Simulation summary

## Hf<sub>3</sub>N<sub>4</sub> (trihafnium tetranitride) (I4/mmm, No. 139)
r2SCAN results
calculated density: 11.11 g/cm³
energy relative to competing phases: 215 meV per atom
cohesive energy (E<sub>coh</sub>): 7.12 eV atom⁻¹
electronic DOS g(E<sub>F</sub>): 0.17 per eV per atom
experiment: Hf3N4 (cubic (c-Hf3N4), I-43d): density 13.06 g/cm³

## FeNi<sub>15</sub>Ga<sub>2</sub>Sb<sub>2</sub> (R-3m, No. 166)
r2SCAN results
atomic volume: 11.6 Å³ per atom